First-principles data

Task: estimate the HSE06 result for potassium manganese chloride (Pm-3m) ((111)-plane biaxial strain: -2%).
Answer: unit cell dimension a 5.004 Å, theoretical density 2.659 g/cm³, ⟨d<sub>NN</sub>⟩ 2.700 Å, shortest Cl nearest-neighbour distance 2.502 Å, d<sub>max</sub> from Cl to its first coordination shell 2.502 Å and perpendicular strain ε<sub>⊥</sub> along the (111) normal 1.777 %
When unstrained KMnCl3 (tetragonal perovskite) is measured, the density is 2.67 g/cm³ (flotation in toluene).

Task: estimate the LDA result for PtNi<sub>4</sub>Al<sub>5</sub> (P4/m).
Answer: average DOS within approximately ±0.2 eV of the Fermi level 0.382 states/eV per atom

Q: What does PBEsol give for SrPdFeAs2 (F222) (+2.4% uniaxial strain along [001])?
A: The d<sub>max</sub> from Sr to its first coordination shell is 3.526 Å and the mean lateral strain ε<sub>lat</sub> is -0.731 %.

Q: What does HSE06+D3 give for InGa<sub>2</sub>TeSe<sub>2</sub> (P3m1) (at a pressure of 0.5 GPa)?
A: The unit cell dimension a is 3.941 Å, the unit cell dimension c is 24.89 Å, the theoretical density is 5.354 g/cm³, the ⟨d<sub>NN</sub>⟩ is 2.562 Å, the shortest Se nearest-neighbour distance is 2.511 Å and the d<sub>max</sub> from Se to its first coordination shell is 2.615 Å.

Q: What does HSE06 give for PbHg<sub>4</sub>S<sub>5</sub> (P3m1)?
A: The calculated direct band gap is 0.534 eV.

Q: What does WC give for Ti<sub>2</sub>InN (P6<sub>3</sub>/mmc) (-2.4% strain applied along the [1-100] axis)?
A: The average DOS within approximately ±0.2 eV of the Fermi level is 0.496 states/eV per atom.

Task: estimate the r2SCAN result for Ni3AgCu2Al2 (Pmmm).
Answer: theoretical density 7.946 g/cm³, ⟨d<sub>NN</sub>⟩ 2.504 Å, unit cell dimension a 3.676 Å, length of lattice vector b 3.754 Å, unit cell dimension c 7.042 Å and mean Ni-site bond distance (CN = 12) 2.565 Å

Q: What does GFN1-xTB (tight binding) give for Ge<sub>5</sub>Si<sub>4</sub>C (Imm2) ((001)-plane biaxial strain: +1%)?
A: The average DOS within approximately ±0.2 eV of the Fermi level is 0.049 states/eV per atom, the energy relative to the unstrained structure is 1.710 meV atom⁻¹ and the average in-plane normal stress (+ tensile, − compressive) is 1.405 GPa.

Q: What does HISS give for Nb3TiGe2Sn2 (P3m1)?
A: The calculated band gap is 0.00 eV.

Q: What does PET-OMat-S (machine-learned potential) give for A15 Zr<sub>3</sub>Sn (Pm-3n)?
A: The heat of formation is -0.37 eV/atom.

Task: estimate the r2SCAN result for Mg<sub>3</sub>Sc<sub>2</sub>Co<sub>2</sub> (C2/m) (-1.6% strain applied along the [001] axis).
Answer: d<sub>max</sub> from Mg to its first coordination shell 3.344 Å and mean lateral strain ε<sub>lat</sub> 0.531 %

Task: estimate the LDA result for NbRe<sub>3</sub>S<sub>2</sub>Se<sub>6</sub> (P-6m2).
Answer: average DOS within approximately ±0.4 eV of the Fermi level 0.856 states/eV per atom and maximum local spin moment 0.001 Bohr magnetons

Task: estimate the PBEsol result for Ni<sub>2</sub>CoGe (F-43m).
Answer: atomic volume 11.0 Å^3/atom

Task: estimate the r2SCAN result for CrGa<sub>2</sub>Bi<sub>2</sub> (Ibam).
Answer: total magnetic moment per atom 0.42 μB/atom

Q: What does evGW0@PBEsol give for TlCu<sub>2</sub>InCl<sub>6</sub> (R-3) (-0.75% strain applied along the [11-20] axis)?
A: The calculated direct band gap is 3.295 eV.

Q: What does PET-OMat-S+D3(BJ) (machine-learned potential) give for Ag<sub>3</sub>PSe<sub>4</sub> (Pmn2<sub>1</sub>) ((100)-plane biaxial strain: +0.8%)?
A: The atomic volume is 23.8 Å^3/atom.

Task: estimate the optB86b-vdW result for PdFe (Pm-3m) (remark: not the ground state).
Answer: heat of formation 0.10 eV/atom

Task: estimate the optPBE-vdW result for Mg<sub>2</sub>Ta<sub>2</sub>Sc (I4/mmm).
Answer: average DOS within approximately ±0.2 eV of the Fermi level 0.751 states/eV per atom

Task: estimate the r2SCAN result for Mg<sub>2</sub>TaSe<sub>3</sub> (P-3m1).
Answer: average DOS within approximately ±0.2 eV of the Fermi level 0.331 states/eV per atom, modulus of rigidity (Hill average) 44.87 GPa, VRH-averaged elastic modulus E 114.9 GPa, C<sub>11</sub> 139.8 GPa, C<sub>12</sub> 49.59 GPa and C<sub>13</sub> 67.22 GPa

Task: estimate the MS-B86bl result for CaCdNb<sub>4</sub>O<sub>12</sub> (C2/m).
Answer: calculated band gap 3.59 eV

Task: estimate the r2SCAN result for chalcopyrite copper gallium disulfide (I-42d).
Answer: electron effective mass m* 0.17 mₑ
In experiments on it, the electron mass is 0.13 m_e (phase-shift-difference).

Q: What does r2SCAN give for Tl2PbGe2Te4 (C2/m) (on the lattice of Cs2PbGe2Te4)?
A: The calculated direct band gap is 0.830 eV.

Q: What does LDA give for WCo<sub>7</sub> (Fm-3m) ((001)-plane biaxial strain: +1%)?
A: The total magnetic moment per atom is 0.84 μB/atom.

Q: What does r2SCAN give for HfTiZr<sub>4</sub>In<sub>4</sub> (P4/m)?
A: The heat of formation is -0.25 eV/atom.